First-principles data

When a single oxygen vacancy with an added NH unit near the amorphous HfO2/amorphous In2O3 heterointerface (1.0 Å into the amorphous HfO2 from interface 1) is calculated with HSE06 (remark: one site in one model; a lower structure may be missing; the passivant doesn't stay bonded at the defect; not checked against measurements), the binding energy (positive if bound) relative to a free NH radical (charge +2 before and after) is 2.34 eV.
When a V_O–NH complex near the a-SiO2/a-InGaZnO4 interface (model 2) (2.3 Å into the amorphous InGaZnO4 from interface 1) is calculated with r2SCAN (remark: one site in one model; the defect moves or rebonds away from this site; an unsure charge correction; a lower structure may be missing; not checked against measurements), the binding energy (positive if bound) relative to a free NH radical (Fermi level at mid-gap of amorphous InGaZnO4) is 2.09 eV and the binding energy (positive if bound) relative to a free NH radical (Fermi level at the CBM of amorphous InGaZnO4) is 3.60 eV.